Calculated properties

RPBE//rev-vdW-DF2 run on H2O* ⟶ OH* + H* at the Al-terminated (110) facet of γ-phase TiAl finished: energy barrier for the surface reaction from the adsorbed initial state = 0.48 eV, transition-state energy referenced to the vapour-phase reactant = 0.22 eV
HSE06 on r2SCAN geometries run on amorphous oxide with a metal composition of In:Ga:Zn = 4:2:3, O atom (bonded to 2 In, 1 Ga and 1 Zn at 1.92 to 2.38 Å), pristine, quenched model 6 (remark: such values missed their lab check; a learned potential made the glass) finished: ¹⁷O quadrupolar coupling constant C_Q = 4.50 MHz
rev-vdW-DF2//r2SCAN+rVV10 run on β-Si3N4(0001) with 6.0 surface NH2 and 6.0 surface NH species per square nanometre, reaction Hf-N-H* + AlMe3 → Hf-N-AlMe2* + CH4 (next cycle's ligand exchange; following N-H* + HfCl4 → N-HfCl3* + HCl and then N-HfCl3* + NH3 → N-HfCl2(NH2)* + HCl and then N-HfCl2(NH2)* + NH3 → N-HfCl(NH2)2* + HCl and then N-HfCl(NH2)2* + NH3 → N-Hf(NH2)3* + HCl; the grafted Hf is bonded to one N and two NH2 of the surface), 1.50 nm² simulation cell (remark: r2SCAN+rVV10 missed its lab check on barriers) finished: activation barrier from the adsorbed state = 1.26 eV, saddle-point energy relative to the separated reactants = -0.42 eV, reverse activation barrier measured from the adsorbed final state = 1.85 eV
r2SCAN+rVV10 run on a free-standing (101) film of 8 cation layers cut from polar orthorhombic (Pca21) ZrO2, polar axis c, with 2 H2O taken up on each face and 1 × (H⁺ taken off on the positive face and H⁺ added on the negative face) per 37 Å² cell (remark: not checked against measurements) finished: mean bond length ⟨d⟩ between OH and its 3 cation neighbours on the face with positive bound charge = 2.33 Å, mean Bader charge of μ_3-OH on the face at the positive end of the polarization = -0.72 e
r2SCAN+rVV10 run on La/Al co-doped CaTiO3 perovskite (2 La replacing Ca and 2 Al replacing Ti per 8 f.u.), single stress-free SQS cell, P1 (remark: not checked against measurements) finished: fraction of O character at the top of the valence band = 0.96, relative contribution of Ti orbitals to the CB edge = 0.92, relative contribution of O orbitals to the CB edge = 0.05
r2SCAN ΔSCF on r2SCAN+rVV10 geometries run on Ru(0001) surface with a 1/4 ML p(2×2) oxygen adlayer in hcp hollow sites, surface Ru atom (bonded to O and 9 Ru, and to Br of the adsorbate; 1.1 Å below the adsorbate-free surface's top heavy atom; one of 5 alike) beside reacted Br2 (split into 2 × Br (on Ru)), surface concentration Γ = 0.99 nm⁻² (remark: other products may be lower) finished: binding energy of the Ru 3d5/2 photoemission line (zero at the Fermi level, calibrated using one measured line) = 280.21 eV, Ru 3d5/2 binding energy shift relative to the substrate peak = 0.21 eV, initial-state component of the Ru 3d5/2 binding energy shift with respect to the substrate line = 0.26 eV, relaxation contribution to the Ru 3d5/2 chemical shift with respect to the substrate peak = -0.05 eV
PBEsol ΔSCF on r2SCAN+rVV10 geometries run on a-Al2O3 with OH coverage of 7.2 nm⁻², surface O atom (bonded to 2 H and Al; donating an H bond to Cl; 0.2 Å below the adsorbate-free surface's top heavy atom) beside reacted SiMe3Cl (split into C3H9Si (on O) and Cl (with no bond to the surface)), surface concentration Γ = 0.90 nm⁻² (remark: its lab check passed, but had no case like this; one small patch, and a learned potential made the glass; the surface is metastable, as it has a lower form; other products may be lower) finished: binding energy Eb of the oxygen 1s level with respect to the vacuum level of the surface without adsorbates (calibrated to one measured line) = 539.26 eV, O 1s binding energy shift relative to the substrate peak = 3.22 eV
ωB97M(2)//PBE0-D3(BJ) run on gas-phase reaction Mo(MeCp)(CO)2(NO) + NH3 → Mo(NH2)(CO)2(NO) + MeCpH (remark: not checked against measurements) finished: reaction enthalpy ΔHr at T = 298 K = 233.4 kJ/mol